Simulation summary

In5GaAs3PSb2 [P1] (+2.4% biaxial strain in the (010) plane, other dimensions held) was studied in PBEsol (remark: without LO-TO splitting), where its ω_max(Γ) equals 280 1/cm. In2 Se1 Y2 [R-3m] was studied in PET-OMat-S (machine-learned potential), where its G_VRH equals 32.81 GPa, its Young's modulus (Voigt–Reuss–Hill average) equals 82.54 GPa, its elastic stiffness constant C11 equals 111.6 GPa, its elastic stiffness constant C12 equals 42.48 GPa, its elastic stiffness constant C13 equals 36.36 GPa and its elastic stiffness constant C33 equals 71.84 GPa. MoAl5 [R-3c] was studied in HSE06, where its electronic density of states near the Fermi level (within about 0.4 eV) equals 0.228 states/eV per atom. Within rVV10, 3R-TaSe2 (at a pressure of 6 GPa) is found to have a lowest optical phonon frequency at Γ (imaginary shown as negative) of 140.6 1/cm. Within rVV10, F1 Ru1 Se1 [P3m1] (lattice fixed to that of RuSF) is found to have a lowest optical phonon frequency at Γ (imaginary shown as negative) of 208.1 1/cm. Hf2 N3 W1 [Immm] (lattice fixed to that of Hf2CrN3) was studied in HSE06, where its computed E_gap equals 0.00 eV. Ir1 Li1 P1 Sc1 [F-43m] was studied in MACE-MPA-0 (machine-learned potential), where its formation energy equals -0.67 eV per atom. Within PET-OMat-S (machine-learned potential), Ge2 Y1 [P6/mmm] (remark: without LO-TO splitting) is found to have an ω_max(Γ) of 178 1/cm. N4 Ta3 W1 [P-6m2] was studied in PET-OMat-S (machine-learned potential), where its B_0 equals 343 GPa. Within HISS, Si1 Zn2 [Fm-3m] is found to have a computed E_gap of 0.00 eV. Within AM05+SOC, Cd3 Mg1 S2 Te2 [P3m1] is found to have a computed E_gap of 0.00 eV. Within HSE06, RbMgAsCl6 [P312] is found to have a V/N of 30.4 Å³ per atom. Within r2SCAN, Br1 Cs1 F2 [Pnnm] is found to have an a of 5.874 Å, a lattice constant b of 7.701 Å, a lattice parameter c of 4.917 Å, a mass per unit volume of 3.745 g/cm³, a ⟨d_NN⟩ of 2.246 Å and a distance from fluorine to the closest atom in its first coordination shell of 1.973 Å. Within vdW-DF3-opt1, Te1 Zr1 [P4/nmm] (+2.4% (001) biaxial strain, out-of-plane dimension fixed) (remark: doubtful) is found to have a lowest optical phonon frequency at Γ (imaginary shown as negative) of 42.31 1/cm. Within PET-OMat-S (machine-learned potential), Ge1 Pb1 Si4 [Cm] is found to have a formation energy of 0.18 eV per atom. Al4 In1 Sb5 [I-4] was studied in PET-OMAD-S (machine-learned potential), where its formation energy equals -0.11 eV per atom.